Simulation summary

tetragonal Cs$_{3}$CdCl$_{5}$ (I4/mcm) by r2SCAN+rVV10 → average Cs vibrational frequency ω$_{av}$ 56 cm⁻¹, average Cd vibrational frequency ω$_{av}$ 107 cm⁻¹, average Cl vibrational frequency ω$_{av}$ 129 cm⁻¹
tetragonal Ta$_{2}$Ir$_{2}$GaSb (I$\bar{4}$2d) by r2SCAN meta-GGA → root mean square atomic displacement (Sb, ∥ c, 298 K) 0.059 Å, rms thermal displacement of Sb atoms normal to the c axis at 298 K 0.058 Å